With DFT (r2SCAN), we obtain for Ge-doped Σ3 (111)[1-10] symmetric tilt grain boundary of fcc Rh (substituting for Rh on the boundary plane, one solute atom per 0.75 nm²) (remark: this method missed its lab check) an impurity segregation energy with respect to the substitutional position in bulk Rh (negative = attractive) of -0.05 eV.